{"formula": "reaction cyclo[CH2CHCHCHCHCH]* → C6H6* + H* on Mo/N-terminated β-Mo2N(001)", "xc": "harmonic transition-state theory on r2SCAN+rVV10//rev-vdW-DF2", "remark": "the same calculation in rev-vdW-DF2 missed its lab check on barriers", "log10 of the forward rate coefficient in s⁻¹ at 200 °C": 11.4, "log10 of the forward rate coefficient in s⁻¹ at 300 °C": 11.7, "log10 of the forward rate coefficient in s⁻¹ at 400 °C": 11.9, "log10(k_rev/s⁻¹) at 300 °C, per site at unit coverages": 4.1}
{"formula": "bare Ru(0001) as against amorphous HfO₂ with 6.7 × 10¹⁴ OH/cm²", "case": "initial uptake of HfCl4 after the inhibitor bis(dimethylamino)dimethylsilane (100 Pa; a full layer wherever it stays), at 10 Pa precursor", "xc": "transition-state theory on r2SCAN+rVV10 (no better than guessing on published processes)", "remark": "this method missed its lab check on sticking probabilities; first steps on ideal surfaces, not a film's selectivity; one patch of a glass that a learned potential made; this approach missed its lab check on selectivity; uptake on HfO2 may be too high; uptake on Ru(0001) may be too high", "log10(R_Ru(0001)/R_HfO₂) for uptake at 150 °C": -0.2}
{"formula": "LiPt₇", "sg": "Fm3̄m", "case": "no grain boundaries, completely diffuse surface scattering, orientation average", "xc": "RPBE + a Boltzmann size-effect model", "remark": "not checked against measurements; its bulk resistivity comes from a calculation that missed its lab check", "electrical resistivity at T = 295 K for a square cross-section interconnect line with 5 nm width [μΩ cm]": 23.0, "electrical resistivity at T = 295 K for a square cross-section interconnect line with 10 nm width [μΩ cm]": 17.2, "electrical resistivity at T = 295 K for a square cross-section interconnect line with 20 nm width [μΩ cm]": 14.3, "electrical resistivity at T = 295 K for a square cross-section interconnect line with 50 nm width [μΩ cm]": 12.6}
{"formula": "vacancy-compensated Sc-doped Pca2₁ Hf₀.₅Zr₀.₅O₂, Sc on 6.25% of cation sites and vacancies on 1.56% of O sites", "case": "εxx = εyy = +2% referred to the polar phase's (111) plane, this phase's own lowest-energy orientation, one SQS realization, Hf₁₅Zr₁₅Sc₂O₆₃", "xc": "HSE06 on r2SCAN+rVV10 geometries", "remark": "not checked against measurements", "relative energy with respect to the ferroelectric Pca2_1 film [meV per formula unit]": 0.0}
{"formula": "CN adsorbed on Mo(111)", "xc": "rev-vdW-DF2", "net adsorbate charge (Bader partitioning of the electron density) [e]": -1.60, "adsorption-induced work function shift Δφ for a surface area of 1.2 nm² per adsorbate [eV]": 0.04, "highest harmonic wavenumber of the adsorbate [cm-1]": 1049}
{"formula": "two-atom system of uncharged P and Br in free space", "case": "energies in the center-of-mass system, collision at zero impact parameter, lowest state found", "xc": "scalar-relativistic CCSD(T)", "remark": "not checked against measurements", "r_min at 1000 eV [Å]": 0.512}
{"formula": "transition state in the aqueous cleavage of the Ti-O bond of Ti(OH)3-OTi(OH)3 (a cluster model of TiO2) by NH2OH (by its O)", "case": "3 further explicit waters, etchant at 1 mol/L, direct path with no adduct; at this point: Ti-O forms and Ti-O breaks", "xc": "B3LYP-D4/C-PCM", "length of the Ti–O bond to the leaving group [Å]": 2.390, "magnitude of the imaginary vibrational frequency [cm-1]": 82}
{"formula": "α-quartz SiO2", "sg": "P3221", "case": "B on Si's site next to interstitial Cu, charge +1, spin 1/2, about C1 symmetry, nucleus: B with 4 O at 1.39 to 1.59 Å and 1 Cu at 2.53 Å, part of the defect, 2.53 Å from the atom with the most spin", "xc": "PBEsol on HSE06 geometries", "isotropic ¹¹B hyperfine coupling constant [MHz]": -3.42, "dipolar hyperfine coupling T of ¹¹B (A∥ = a_iso + 2T) [MHz]": 1.06, "nuclear quadrupole coupling constant of ¹¹B [MHz]": -1.59, "N↑ − N↓ in the atom's Voronoi cell [electrons]": -0.002}
{"formula": "one W atom on free-standing monolayer 1H-WS2 with a vacancy of one W and all its six S neighbours", "case": "at the site where it adsorbs", "xc": "r2SCAN+rVV10", "QTAIM charge of W [e]": 0.48, "Hirshfeld moment on W [Bohr magnetons]": 0.43, "total magnetic moment [Bohr magnetons]": 2, "shortest W–S interatomic distance [Å]": 2.30, "minimum W-W distance [Å]": 2.71}
{"formula": "hydroxylated monoclinic ZrO2(-111), with 4.5 bridging OH per nm²", "case": "full inhibitor layer of pyridine (bound by pyridine → pyridine*), 1.33 nm² cell, 3.8 molecules per nm²", "xc": "r2SCAN+rVV10", "remark": "this method missed its lab check on layers' densities and losses; this layer may not form", "average ΔE of reaction per molecule [eV]": -1.19, "reaction energy of putting back the most weakly held molecule [eV]": -1.08}
{"formula": "β-ZrF4(100) with one added ZrF4 unit", "case": "reaction Zr* + F* + CH3OH(g) → Zr(OCH3)* + HF(g) at the added Zr atom (originally bonded to 6 F), 1.54 nm² cell", "xc": "ωB97M-V//r2SCAN+rVV10", "remark": "not checked against measurements; a state may be metastable", "energy change on ligand uptake [eV]": 0.03}
{"formula": "the gas-phase dissociative ionization e⁻ + RuI(CO)3 → Ru(CO)3 + I⁺ + 2 e⁻", "xc": "PBE0-D3(BJ)//ωB97X-D3(BJ)", "remark": "not checked against measurements; includes a large, rough spin-orbit shift", "thermodynamic threshold energy at 0 K [eV]": 12.93}
{"formula": "gaseous HNiPr2", "case": "name: diisopropylamine", "xc": "binary-encounter-Bethe (BEB) theory on Hartree-Fock orbitals with an ωB97M-V threshold", "remark": "not checked against measurements", "Maxwellian electron-impact ionization rate coefficient at Te = 2 eV [m³/s]": 3.9e-16, "Maxwellian electron-impact ionization rate coefficient at Te = 3 eV [m³/s]": 3.1e-15, "Maxwellian electron-impact ionization rate coefficient at Te = 5 eV [m³/s]": 2.1e-14, "Maxwellian electron-impact ionization rate coefficient at Te = 10 eV [m³/s]": 1.2e-13}
{"formula": "Si dangling bond (backed by two O and one Si) with added F near the interface of SiO2 on Si(110)", "case": "1.4 Å from interface 1 on the amorphous SiO₂ side", "xc": "HSE", "remark": "one site in one model; shallow levels aren't counted; a lower structure may be missing", "stable defect charge state q from VBM to CBM of Si [e]": 0.00}
{"formula": "clean TiN(100)", "case": "C atom (in C2H6N; bonded to 3 H and N; one of 2 alike) of the adsorbed product of the step SiMe2(NMe2)2 → SiMe2(NMe2)* + NMe2*, coverage 0.86 × 10¹⁴ cm⁻²", "xc": "r2SCAN ΔSCF on r2SCAN+rVV10 geometries", "remark": "not checked against measurements; the product may have lower forms", "initial-state part of the C 1s shift (relative to C bonded to 3 H and N in gaseous SiMe2(NMe2)2, after adding the adsorbate-free surface's work function) [eV]": -0.09}
{"formula": "dissociation of CO₂* into CO* and O* on the Si-terminated (112) surface of tetragonal MoSi₂ precovered with 12.1 O atoms/nm²", "case": "A = 1.24 nm²", "xc": "r2SCAN+rVV10//rev-vdW-DF2", "remark": "the same calculation in rev-vdW-DF2 missed its lab check on clean surfaces' barriers; the layer has a lower arrangement that the search missed; the barrier may be too high, as the path starts above the reactants' lowest state; the surface itself rearranges; the layer rearranges into a higher form than its reference, and a lower one may exist; may include a further rebuilding of the surface; it binds differently on the clean surface", "TS energy shift, covered minus clean surface, gas-referenced [eV]": 0.82}
{"formula": "HfZrO4", "sg": "Cmmm", "case": "interstitial B", "xc": "HSE", "remark": "a lower state may be missing; an unsure finite-size correction; the carriers may be the host's own; a charge may not be stable; the host's gap may be too narrow; this method missed its lab check", "(3-/5-) transition level above the valence band [eV]": 5.02, "(3-/5-) transition level below the conduction band [eV]": 0.30}
{"formula": "2×1-reconstructed Si(001), otherwise H-terminated", "case": "reaction CH3* + H* → CH4(g) (recombinative desorption) at neighbouring atoms of two dimers in one row (Si-CH3 and Ge-H), surface supercell of 2.36 nm²", "xc": "HSE06-D3(BJ)//r2SCAN+rVV10", "remark": "not checked against measurements; a state with two lone dangling bonds may have a lower, spin-polarized form", "reaction energy with products at infinite separation [eV]": 1.82, "energy change of reaction up to the adsorbed products [eV]": 1.69, "energy required to desorb the gaseous product [eV]": 0.14}
{"formula": "fourth intermediate in the aqueous cleavage of the Si-N bond of Si(NH2)2F-N(SiH3)2 (a cluster model of silicon nitride) by water", "case": "3 further explicit waters, in pure water, associative path; at this point: adduct", "xc": "ωB97M-V/SMD//B3LYP-D4", "Wiberg bond index (WBI) for the Si-N bond to the departing group": 0.59, "intrinsic atomic orbital partial charge on the central silicon atom [e]": 1.79, "IAO partial charge of the leaving nitrogen atom [e]": -1.32}
{"formula": "defect complex of an oxygen vacancy and an added chlorine atom near the a-SiO₂/a-InGaZnO₄ heterointerface (model 2)", "case": "1.2 Å from interface 1 on the amorphous InGaZnO₄ side", "xc": "HISS", "remark": "one site in one model; the defect moves or rebonds away from this site; a nearby site is lower; a lower structure may be missing; not checked against measurements", "binding energy Eb referenced to an isolated Cl atom, positive for a bound state, for the Fermi level at the valence band maximum of amorphous InGaZnO₄ [eV]": -0.02, "binding energy Eb referenced to an isolated Cl atom, positive for a bound state, for the Fermi level at the middle of the amorphous InGaZnO₄ band gap [eV]": 1.76}
{"formula": "one F atom replacing one O atom in amorphous In-Ga oxide (In:Ga atomic ratio 1:5)", "case": "at an O site with original bond lengths of 1.87 and 1.94 Å (Ga–O) and 2.16 Å (In–O), EF at the CBM, relative to ½F₂ and ½O₂", "xc": "HSE06 (relaxed in HSE06)", "remark": "a learned potential made the glass; not checked against measurements; one site in one model", "ΔEf (charge +1) [eV]": -0.03, "ΔEf (charge -1) [eV]": -0.36}
{"formula": "loss of H⁺ from [SeO₃(OH)]⁻ to give [SeO₄]²⁻ in aqueous solution", "xc": "ωB97M-V/SMD//B3LYP-D4 with 12 explicit outer waters plus a DLPNO-CCSD(T) correction found without them", "remark": "the same calculation in ωB97M-V/SMD missed its lab check; the method's mean absolute error on like measurements is 1.9 log units", "negative base-10 logarithm of the acid dissociation constant at 25 °C": 3.5}
{"formula": "O interstitial near the amorphous Al₂O₃/amorphous InGa₃Zn₂O₈ interface", "case": "2.9 Å from interface 2 in a-Al₂O₃, bonded to 4 Al for q = +2 and to 3 Al for q = -2", "xc": "HSE", "remark": "one site in one model; the glass itself may hold the carrier; this method missed its lab check; includes rebonding", "configuration coordinate displacement ΔQ for the 0/-2 transition [amu^½ Å]": 15.0}
{"formula": "AlN", "case": "point defect Ni_Al, ground-state configuration in each charge state", "xc": "r²SCAN", "remark": "not checked against measurements", "relaxation volume ΔV_rel of the 0 charge state [Å3]": 1.4, "strain derivative of the formation energy in charge state 0 under tensile biaxial strain in the (001) plane [meV/%]": -21, "slope of defect formation energy vs. axial tensile strain, uniaxial stress in the [100] direction, q = 0 [meV/%]": -7}
{"formula": "hydroxylated α-Al2O3(0001), with 15.3 bridging OH per nm²", "case": "O atom (in a molecule with no bond to the surface; bonded to H and C; accepting an H bond from O, donating an H bond to O) of intact adsorbed acetylacetone (enol), coverage 0.73 per nm²", "xc": "PBEsol ΔSCF on r2SCAN+rVV10 geometries", "BE(O 1s) relative to E_vac of the surface prior to adsorption (single-line experimental calibration) [eV]": 537.98, "O 1s core-level shift with respect to the substrate line [eV]": 3.64}
{"formula": "Si", "case": "B_Si-Feᵢ complex, charge +1, spin 2, about Cs symmetry, nucleus: Si with 4 Si at 2.36 to 2.40 Å and 1 Fe at 2.87 Å, 2.87 Å from the atom with the most spin, mean of 2 alike", "xc": "HSE", "remark": "the isotropic part lacks core polarization", "²⁹Si isotropic hyperfine coupling constant [MHz]": -6.03, "²⁹Si anisotropic hyperfine parameter b (with A∥ = a + 2b) [MHz]": -0.61}
{"formula": "the gas-phase dissociative electron attachment e⁻ + WOCl4 → WOCl3⁻ + Cl", "xc": "r2SCAN-D4//ωB97X-D3(BJ)", "remark": "not checked against measurements", "thermodynamic threshold energy at 0 K [eV]": 0.93}
{"formula": "gas-phase dissociative electron attachment e⁻ + Hdmae → (CH3)2NCH2CH2 + OH⁻", "case": "parent molecule: 2-dimethylaminoethanol", "xc": "CCSD(T)//ωB97X-D3(BJ)", "remark": "not checked against measurements", "thermodynamic threshold energy at 0 K [eV]": 2.28}
{"formula": "bulk Al₀.₆₇Sc₀.₃₃N in the wurtzite structure", "case": "ordered alloy with zigzag chains of the rarer cation, at +2% biaxial strain in its (0001) plane", "xc": "r2SCAN+rVV10", "remark": "not checked against measurements", "spontaneous polarization normal to (0001) (counted from the layered hexagonal structure) [μC/cm²]": 91.0}
{"formula": "layered hexagonal Al₀.₇₅Sc₀.₂₅N alloyed with Ga (16.7% of the cation sublattice), flat layers imposed", "case": "epitaxially strained to the (0001) plane of the wurtzite phase at -2% biaxial strain, single Al₂₈Sc₁₂Ga₈N₄₈ SQS", "xc": "r²SCAN", "remark": "not checked against measurements", "unit-cell parameter a [Å]": 3.167, "lattice constant c [Å]": 4.729}
{"formula": "gaseous SiH2I2", "case": "name: diiodosilane", "xc": "binary-encounter-Bethe (BEB) theory on Hartree-Fock orbitals with an ωB97M-V threshold", "remark": "not checked against measurements", "Maxwellian electron-impact ionization rate coefficient at Te = 2 eV [m³/s]": 6.3e-16, "Maxwellian electron-impact ionization rate coefficient at Te = 3 eV [m³/s]": 4.8e-15, "Maxwellian electron-impact ionization rate coefficient at Te = 5 eV [m³/s]": 2.8e-14, "Maxwellian electron-impact ionization rate coefficient at Te = 10 eV [m³/s]": 1.2e-13}
{"formula": "SiCl₂ + Br⁻ channel of DEA to gaseous SiCl₂Br", "xc": "PBE0-D3(BJ)//ωB97X-D3(BJ)", "remark": "not checked against measurements", "thermodynamic threshold energy at 0 K [eV]": -0.93}